formula & symmetry & system & measured & method & result \\
\hline
LiCrTiO$_{4}$ & Imma, no. 74 & - & - & r2SCAN+U & largest site-resolved magnetic moment 2.41 μ_B; net magnetization 0.00 T; energy change from FM to the most stable non-FM ordering -22 meV per magnetic atom \\
B1 CsH & - & - & band gap 4.4 eV (at zero pressure) & DD-r2SCANH with spin-orbit coupling & computed energy band gap 4.71 eV \\
ZnMn$_{4}$O$_{8}$ & P3m1, no. 156 & - & - & the learned potential PET-OMATPES, at its own relaxed structure and not DFT's & equilibrium volume predicted by a machine-learned interatomic potential 10.48 Å^3/atom; formation energy from a machine learning potential at its own optimized geometries -1.894 eV per atom; formation energy with respect to competing phases, with relaxations and energies from the same ML interatomic potential 113 meV atom⁻¹ \\
LaZnNS & Cmc2$_{1}$, no. 36 & - & - & r2SCAN+rVV10 & volume per atom 17.3 Å^3/atom \\
Ta2Au & I4/mmm & - & - & GGA-PBE & formation energy from the elements 0.06 eV per atom \\
LiGaO2 & P4/mmm & - & - & GGA-PBE & G-modulus 112 GPa; modulus of elasticity 272 GPa \\
BaMnO$_{2}$ & C2/c, no. 15 & - & - & r2SCAN+U & largest site-resolved magnetic moment 3.75 μ_B; net magnetization 0.00 T; energy change from FM to the most stable non-FM ordering -108 meV per magnetic atom \\
VOF$_{2}$ & Ima2, no. 46 & - & - & r2SCAN+U+rVV10 & largest site-resolved magnetic moment 0.74 μ_B; net magnetization 0.00 T; energy change from FM to the most stable non-FM ordering -20 meV per magnetic atom \\
CdGa$_{4}$As$_{4}$S & R3m, no. 160 & - & - & HSE06 hybrid DFT & computed smallest direct band-gap energy E$_{g}$,dir 1.24 eV \\
VMoO$_{5}$ & P4/nmm, no. 129 & - & - & r2SCAN+U & net magnetization 0.00 Bohr magnetons per atom \\
NiSc$_{2}$TiO$_{6}$ & R3, no. 146 & - & - & GGA-PBE & density ρ 4.37 g/cc; E$_{compound}$ − E$_{competing}$ phases 86 meV atom⁻¹; cohesive energy per atom 6.48 eV per atom \\
AlVO$_{4}$ & Cmcm, no. 63 & spin-restricted & - & r2SCAN meta-GGA & G-modulus 76 GPa; modulus of elasticity 188 GPa \\
triclinic Mg$_{2}$B$_{2}$O$_{5}$ & - & - & - & GGA-PBEsol & net magnetization 0.00 Bohr magnetons per atom \\
LaAlS$_{3}$ & Pnma, no. 62 & - & - & GGA-PBE & net magnetization 0.00 Bohr magnetons per atom \\
CeTcB$_{2}$ & Pnma, no. 62 & - & - & r2SCAN meta-GGA & net magnetization 0.00 Bohr magnetons per atom \\
V4FeP & I422 & - & - & r2SCAN meta-GGA & net magnetization 0.00 Bohr magnetons per atom \\
LiRuGe & P4/nmm & - & - & GGA-PBE & net magnetization 0.09 Bohr magnetons per atom \\
CeMn2 & Fd-3m & - & - & r2SCAN meta-GGA & formation energy from the elements 0.01 eV per atom \\
LiEuAlF$_{6}$ & P$\bar{3}$1c, no. 163 & - & - & r2SCAN meta-GGA & density ρ 4.33 g/cc; E$_{compound}$ − E$_{competing}$ phases -1 meV atom⁻¹; cohesive energy per atom 5.21 eV per atom \\
RbSrCd4 & Imm2 & - & - & r2SCAN meta-GGA & volume per atom 31.1 Å^3/atom \\
La2Co2Ni2P3 & I-4m2 & - & - & r2SCAN meta-GGA & incompressibility 133 GPa \\
MnO(SO$_{4}$) & P4/n, no. 85 & - & - & r2SCAN+U & computed energy band gap 0.99 eV \\
TlFeBr$_{4}$ & Pnna, no. 52 & - & - & r2SCAN+rVV10 & net magnetization 0.00 Bohr magnetons per atom \\
CsTlCl$_{3}$ & Fm$\bar{3}$m, no. 225 & - & - & r2SCAN+rVV10 & formation energy from the elements -1.62 eV per atom \\